First-principles data

r2SCAN meta-GGA gives YLu (P-3m1) ((4,4) superlattice) a density of 7.000 g/cm³, a mean distance to the nearest neighbour of 3.461 Å, a lattice constant a of 3.594 Å, a lattice constant c of 22.38 Å, a mean distance from Lu to its 12 nearest neighbours of 3.508 Å and a mean distance from Y to its 12 nearest neighbours of 3.570 Å.
DFT (PBEsol) gives Zr2Mn2Zn6CuHg (R3m) ((2,2) superlattice) a density of 8.824 g/cm³, a mean distance to the nearest neighbour of 2.601 Å, a lattice constant a of 4.990 Å, a lattice constant c of 49.67 Å, a mean distance from Cu to its 6 nearest neighbours of 2.430 Å and a mean distance from Hg to its 6 nearest neighbours of 2.615 Å.
HSE06 hybrid DFT predicts that ScAgCdP2 (P3m1) has a density of 5.606 g/cm³, a mean distance to the nearest neighbour of 2.608 Å, a lattice constant a of 4.084 Å, a lattice constant c of 6.710 Å and a mean distance from Sc to its 6 nearest neighbours of 2.751 Å.
HSE06 hybrid DFT predicts that HfZrO4 (Pm) (1 + 1 superlattice) has a density of 8.234 g/cm³, a mean distance to the nearest neighbour of 2.071 Å, a lattice constant a of 3.762 Å, a lattice constant b of 3.453 Å, a lattice constant c of 5.182 Å and a β of the conventional cell of 90.22 °.
DFT (PBEsol) predicts that MnCdSe2 (P-3m1) ((1,1) superlattice) has a density of 6.460 g/cm³, a mean distance to the nearest neighbour of 2.723 Å, a lattice constant a of 3.884 Å, a lattice constant c of 6.400 Å, a mean distance from Cd to its 6 nearest neighbours of 2.823 Å and a mean distance from Mn to its 6 nearest neighbours of 2.689 Å.
r2SCAN meta-GGA predicts that Ta3Fe (Cmcm) has a density of 15.56 g/cm³, a mean distance to the nearest neighbour of 2.714 Å, a lattice constant a of 6.376 Å, a lattice constant b of 8.961 Å, a lattice constant c of 4.473 Å and a mean distance from Fe to its 8 nearest neighbours of 2.731 Å.
r2SCAN meta-GGA predicts that TaSbRh6 (P4/mmm) ((1,1) superlattice) has a density of 12.91 g/cm³, a mean distance to the nearest neighbour of 2.720 Å, a lattice constant a of 3.894 Å, a lattice constant c of 7.804 Å, a mean distance from Ta to its 12 nearest neighbours of 2.724 Å and a mean distance from Sb to its 12 nearest neighbours of 2.787 Å.
HSE06 hybrid DFT predicts that Ba2La2Cu2Se3S3 (P-1) ((2,2) superlattice) has a density of 5.033 g/cm³, a mean distance to the nearest neighbour of 2.716 Å, a lattice constant a of 8.404 Å, a lattice constant b of 8.944 Å, a lattice constant c of 9.105 Å and a mean distance from S to its nearest neighbour of 2.553 Å.
r2SCAN meta-GGA gives LaCoCuSi2 (P4/nmm) a density of 6.427 g/cm³, a mean distance to the nearest neighbour of 2.520 Å, a lattice constant a of 4.121 Å, a lattice constant c of 9.664 Å and a mean distance from Co to its 5 nearest neighbours of 2.349 Å.
r2SCAN meta-GGA predicts that Zr4CN2 (I-4m2) has a density of 6.752 g/cm³, a mean distance to the nearest neighbour of 2.266 Å, a lattice constant a of 4.616 Å, a lattice constant c of 9.349 Å and a mean distance from Zr to its 4 nearest neighbours of 2.304 Å.
r2SCAN meta-GGA predicts that AlGaN2 (R3m) ((2,2) superlattice) has a density of 4.741 g/cm³, a mean distance to the nearest neighbour of 1.907 Å, a lattice constant a of 3.137 Å, a lattice constant c of 30.75 Å, a mean distance from Ga to its 4 nearest neighbours of 1.939 Å and a mean distance from Al to its 4 nearest neighbours of 1.904 Å.
HSE06 hybrid DFT gives Sn3Pb3Se2Te4 (Pm) a density of 7.099 g/cm³, a mean distance to the nearest neighbour of 2.982 Å, a lattice constant a of 7.747 Å, a lattice constant b of 4.459 Å, a lattice constant c of 11.14 Å and a β of the conventional cell of 90.15 °.
r2SCAN meta-GGA gives TiAu5 (Cmmm) a density of 16.48 g/cm³, a mean distance to the nearest neighbour of 2.828 Å, a lattice constant a of 4.220 Å, a lattice constant b of 12.41 Å, a lattice constant c of 3.974 Å and a mean distance from Ti to its 12 nearest neighbours of 2.880 Å.
r2SCAN meta-GGA predicts that Cu5Pt5InPb (Pmmm) ((1,1) superlattice) has a density of 15.07 g/cm³, a mean distance to the nearest neighbour of 2.665 Å, a lattice constant a of 3.781 Å, a lattice constant b of 4.002 Å, a lattice constant c of 11.76 Å and a mean distance from Pt to its 12 nearest neighbours of 2.754 Å.
DFT (PBEsol) gives U2CuNiP4 (P2_1/m) ((2,2) superlattice) a density of 9.623 g/cm³, a mean distance to the nearest neighbour of 2.512 Å, a lattice constant a of 7.397 Å, a lattice constant b of 3.699 Å, a lattice constant c of 9.110 Å and a β of the conventional cell of 90.04 °.
HSE06+D3 predicts that In2SeSH2 (Pm) ((2,2) superlattice) has a density of 3.972 g/cm³, a mean distance to the nearest neighbour of 1.967 Å, a lattice constant a of 3.944 Å, a lattice constant b of 21.26 Å, a lattice constant c of 3.945 Å and a β of the conventional cell of 120.0 °.